DFT results

Q: What does HSE give for an O vacancy with 2 La occupying the place of 2 neighboring Hf in the interfacial region of amorphous HfO2 on amorphous InGaZnO4 (5.7 Å into the amorphous HfO2 from interface 1) (remark: one site in one model; a metastable level; involves a charge at which the stack's own anions bond to each other; this method missed its lab check)?
A: The trap energy E_T − E_V for the +2/+1 transition, with respect to the a-InGaZnO4 valence band is 2.37 eV.

Task: estimate the HSE result for interstitial O near the interface of amorphous Al2O3 on amorphous InGaZnO4 (3.0 Å into the amorphous InGaZnO4 from interface 2, bonded to 1 In + 1 O + 1 Zn at charge 0, bonded to 1 Al + 2 In + 1 Zn at charge -2) (remark: one site in one model; includes a wider rearrangement of the stack; not converged with the cell's size; its depth differs with its charge; this method missed its lab check).
Answer: trap energy E_T − E_V for the 0/-2 transition, with respect to the a-InGaZnO4 valence band 1.46 eV, separation between the amorphous InGaZnO4 conduction-band edge and the 0/-2 trap level, E_C − E_t 1.17 eV, trap energy E_T − E_V for the 0/-2 transition, with respect to the a-Al2O3 valence band 1.36 eV and separation between the amorphous Al2O3 conduction-band edge and the 0/-2 trap level, E_C − E_t 4.08 eV

Task: estimate the TASK result for near-interface C_O with added H in a-SiO2/a-InGaZnO4 (model 2) (6.6 Å into the amorphous InGaZnO4 from interface 1) (remark: one site in one model; the glass itself may hold the carrier; the passivant doesn't stay bonded at the defect; includes a wider rearrangement of the stack; an unsure charge correction; its depth differs with its charge; the same calculation in HSE06 missed its lab check).
Answer: trap energy E_T − E_V for the +7/-1 transition, with respect to the a-InGaZnO4 valence band 1.65 eV